Computed values

Compound  Symmetry  Method  Result
cubic Ti₂Co₆B  Fm3̄m  DFT (r2SCAN)  B0 229 GPa
Cs3Al2As3  P21/m  r2SCAN+rVV10  mean atoms-in-molecules (AIM) charge on Cs 0.72 e; mean atoms-in-molecules (AIM) charge on Al 1.99 e; mean atoms-in-molecules (AIM) charge on As -2.04 e